Computed values

HSE06 on r2SCAN geometries gives a Ga atom (with a share of the trapped electrons; neighbours O at 1.86, 1.91 and 1.93 Å; nearest metal Zn at 2.54 Å; 1.45 Å from the defect) at an O vacancy (charge 0; the missing O was bonded to 1 In, 1 Ga and 2 Zn; nearest metals Ga at 1.5 Å, Zn at 1.5 Å, In at 2.2 Å, Zn at 2.5 Å and Zn at 3.6 Å) in amorphous InGaZnO4 (cooled at 3 K/ps) (remark: such values missed their lab check; a learned potential made the glass; the sign means little, as η is near 1) a quadrupole coupling C_Q of ⁷¹Ga of -22.2 MHz and a field-gradient asymmetry η of 0.92.